Computed values

(100)-oriented intermetallic LaAg3Al surface [I4mm, no. 107], 8.6 Å slab by HSE06 => work function 3.50 eV
intermetallic MnAu5Al [P4/mmm, no. 123], Zn_Mn, on 1 of 4 sublattice sites by r2SCAN => density of states within about 0.4 eV of the Fermi level 0.297 states/eV per atom, spin polarisation near the Fermi level -2.38 %, net spin moment of the cell 4.498 μB, largest spin moment on one atom 4.521 μB